First-principles data

| Compound | Space group | System | lab value | Functional | Result |
|---|---|---|---|---|---|
| MgZnAg4Si2S8 | Amm2 | - | - | mBJ | lowest photon energy hν with α ≥ 10 μm⁻¹ 3.991 eV; optical reflectivity at a wavelength of 589 nm 15.59 %; optical constant n at 589 nm 2.305; k at 589 nm 0.000; optical constant n at 193 nm 2.357; k at 193 nm 1.135 |
| ScGa₂YN₄ | Pmm2 | - | - | GGA-PBEsol | lowest photon energy hν with α ≥ 10 μm⁻¹ 3.096 eV; optical reflectivity at a wavelength of 589 nm 24.73 %; optical constant n at 589 nm 2.978; k at 589 nm 0.033; optical constant n at 193 nm 1.969; k at 193 nm 1.985 |
| TiSn3S6Se2 | R-3m | Te substituting for Se, 1 in 4 | - | r²SCAN | lowest photon energy hν with α ≥ 10 μm⁻¹ 1.293 eV; optical reflectivity at a wavelength of 589 nm 29.79 %; optical constant n at 589 nm 3.129; k at 589 nm 0.882; optical constant n at 193 nm 1.947; k at 193 nm 2.125 |
| BeAg2SiSe4 | I-4 | - | - | HLE17 | lowest photon energy hν with α ≥ 10 μm⁻¹ 3.013 eV; optical reflectivity at a wavelength of 589 nm 20.58 %; optical constant n at 589 nm 2.661; k at 589 nm 0.001; optical constant n at 193 nm 2.193; k at 193 nm 1.657 |
| Ag₂NaKI₄ | I222 | - | - | r²SCAN | lowest photon energy hν with α ≥ 10 μm⁻¹ 3.393 eV; optical reflectivity at a wavelength of 589 nm 12.92 %; optical constant n at 589 nm 2.122; k at 589 nm 0.000; optical constant n at 193 nm 2.076; k at 193 nm 1.088 |
| Al₂SeSTe | Cc | - | - | mBJ | lowest photon energy hν with α ≥ 10 μm⁻¹ 3.483 eV; optical reflectivity at a wavelength of 589 nm 17.67 %; optical constant n at 589 nm 2.451; k at 589 nm 0.000; optical constant n at 193 nm 2.253; k at 193 nm 2.009 |
| FeOsIn6 | Pmn21 | - | - | HSE | lowest photon energy hν with α ≥ 10 μm⁻¹ 1.462 eV; optical reflectivity at a wavelength of 589 nm 44.11 %; optical constant n at 589 nm 4.590; k at 589 nm 1.264; optical constant n at 193 nm 1.081; k at 193 nm 2.861 |
| AgTlK₂H₄ | Imm2 | - | - | GGA-PBEsol | lowest photon energy hν with α ≥ 10 μm⁻¹ 2.007 eV; optical reflectivity at a wavelength of 589 nm 41.69 %; optical constant n at 589 nm 4.452; k at 589 nm 0.903; optical constant n at 193 nm 1.142; k at 193 nm 1.104 |
| Mg₂NF | Fd3̄m | - | - | r²SCAN | lowest photon energy hν with α ≥ 10 μm⁻¹ 4.502 eV; optical reflectivity at a wavelength of 589 nm 9.461 %; optical constant n at 589 nm 1.880; k at 589 nm 0.106; optical constant n at 193 nm 2.193; k at 193 nm 0.300 |
| Si₄As₃NO₂ | P1 | - | - | HSE | lowest photon energy hν with α ≥ 10 μm⁻¹ 3.236 eV; optical reflectivity at a wavelength of 589 nm 21.51 %; optical constant n at 589 nm 2.730; k at 589 nm 0.000; optical constant n at 193 nm 2.138; k at 193 nm 1.784 |
| Cu4TiTe4 | I-42m | - | - | GGA-PBEsol | lowest photon energy hν with α ≥ 10 μm⁻¹ 1.358 eV; optical reflectivity at a wavelength of 589 nm 45.98 %; optical constant n at 589 nm 3.483; k at 589 nm 2.386; optical constant n at 193 nm 1.816; k at 193 nm 1.761 |
| TlHg₂CsSe₄ | I222 | - | - | r²SCAN | lowest photon energy hν with α ≥ 10 μm⁻¹ 2.222 eV; optical constant n at 193 nm 1.622; k at 193 nm 1.306 |
| SnSe | P21/m | - | SnSe (Pnma): refractive index = 3.8 (at 589 nm) | GGA-PBEsol | lowest photon energy hν with α ≥ 10 μm⁻¹ 0.927 eV; optical reflectivity at a wavelength of 589 nm 58.07 %; optical constant n at 589 nm 4.506; k at 589 nm 3.560; optical constant n at 193 nm 1.044; k at 193 nm 1.689 |
| Sn2Pb3STe4 | Imm2 | - | - | HSE | lowest photon energy hν with α ≥ 10 μm⁻¹ 1.314 eV; optical reflectivity at a wavelength of 589 nm 61.13 %; optical constant n at 589 nm 5.481; k at 589 nm 3.795; optical constant n at 193 nm 1.316; k at 193 nm 1.658 |
| AuTlThS₃ | Cmcm | - | - | GGA-PBEsol | lowest photon energy hν with α ≥ 10 μm⁻¹ 2.264 eV; optical reflectivity at a wavelength of 589 nm 34.87 %; optical constant n at 589 nm 3.873; k at 589 nm 0.199; optical constant n at 193 nm 1.995; k at 193 nm 1.801 |
| Ag₂Sc₂Sr₂Te₃Se₃ | Amm2 | - | - | GGA-PBEsol | lowest photon energy hν with α ≥ 10 μm⁻¹ 1.682 eV; optical reflectivity at a wavelength of 589 nm 38.21 %; optical constant n at 589 nm 3.954; k at 589 nm 1.027; optical constant n at 193 nm 1.621; k at 193 nm 2.040 |
| MgGeO₃ ilmenite | - | Ni replacing Mg, 1 in 8 | - | GGA-PBEsol | lowest photon energy hν with α ≥ 10 μm⁻¹ 4.249 eV; optical reflectivity at a wavelength of 589 nm 11.78 %; optical constant n at 589 nm 2.045; k at 589 nm 0.000; optical constant n at 193 nm 2.204; k at 193 nm 0.496 |
| SnBi₄SiO₁₀ | Cm | - | - | r²SCAN | lowest photon energy hν with α ≥ 10 μm⁻¹ 3.786 eV; optical reflectivity at a wavelength of 589 nm 15.50 %; optical constant n at 589 nm 2.299; k at 589 nm 0.000; optical constant n at 193 nm 2.388; k at 193 nm 1.120 |
| GaAl₃TeSeS₂ | Cm | - | - | rev-vdW-DF2 | lowest photon energy hν with α ≥ 10 μm⁻¹ 2.594 eV; optical reflectivity at a wavelength of 589 nm 28.30 %; optical constant n at 589 nm 3.269; k at 589 nm 0.110; optical constant n at 193 nm 1.588; k at 193 nm 2.406 |
| AgTl₃H₄ | Imm2 | - | - | LAK | lowest photon energy hν with α ≥ 10 μm⁻¹ 1.943 eV; optical reflectivity at a wavelength of 589 nm 41.88 %; optical constant n at 589 nm 4.395; k at 589 nm 1.068; optical constant n at 193 nm 1.290; k at 193 nm 1.693 |
| Pb₂SeTe | I4₁/amd | - | - | optB88-vdW | lowest photon energy hν with α ≥ 10 μm⁻¹ 1.333 eV; optical reflectivity at a wavelength of 589 nm 68.61 %; optical constant n at 589 nm 6.000; k at 589 nm 5.239; optical constant n at 193 nm 1.294; k at 193 nm 1.214 |
| Zn₄S₃Se | Cm | - | - | HSE | lowest photon energy hν with α ≥ 10 μm⁻¹ 4.293 eV; optical reflectivity at a wavelength of 589 nm 18.34 %; optical constant n at 589 nm 2.498; k at 589 nm 0.000; optical constant n at 193 nm 3.247; k at 193 nm 1.127 |
| K2Al2Se3S | P1 | - | - | MN12-SX | lowest photon energy hν with α ≥ 10 μm⁻¹ 4.450 eV; optical reflectivity at a wavelength of 589 nm 12.70 %; optical constant n at 589 nm 2.107; k at 589 nm 0.000; optical constant n at 193 nm 2.615; k at 193 nm 1.405 |
| IrP₂ | P2₁/c | - | - | GW (G0W0 from r²SCAN) | lowest photon energy hν with α ≥ 10 μm⁻¹ 2.446 eV; optical reflectivity at a wavelength of 589 nm 38.78 %; optical constant n at 589 nm 4.301; k at 589 nm 0.044; optical constant n at 193 nm 2.378; k at 193 nm 2.708 |